DFT results

| crystal | space group | case | functional | remark | result |
|---|---|---|---|---|---|
| CdO₆Sn₅ | - | freestanding sheet, biaxial in-plane strain ε = -1.6% | LDA | doubtful | E_vac − E_CBM 3.77 eV |
| PbSi₅ | Fmm2 | ε_[100] = -1%, uniaxial | r2SCAN | - | longest center-to-vertex distance in the Si coordination polyhedron 2.611 Å; mean strain normal to the load axis 0.284 % |
| C₂H₃P | Cmc2₁ | under 4.5 GPa | r2SCAN+rVV10 | - | mean atomic volume 9.9 Å3/atom |
| CaPb₆Sc | P4/mmm | at the lattice parameters of CaScIn₆ | PBEsol | - | DOS within ~0.2 eV of EF 0.501 states/eV per atom |
| Al₂O₇Ti₂ | C2/c | under 6 GPa | PET-MAD-S 1.6 (machine-learned potential) | - | mean atomic volume 11.2 Å3/atom |
| Bi₂CdSn | Pmmn | - | r2SCAN | - | mean atomic volume 29.4 Å3/atom |
| CeFN | R3̄m | - | HSE06 | - | crystal density 6.752 g/cm^3; mean NN distance 2.319 Å; unit-cell parameter a 3.869 Å; c-axis lattice parameter 19.71 Å; Ce-site bond length averaged over the 8 nearest neighbours 2.413 Å |
| TiPtSe2Te2 | Cm | on the lattice of ZrPtSe2Te2 | rev-vdW-DF2 | - | theoretical energy band gap 0.00 eV |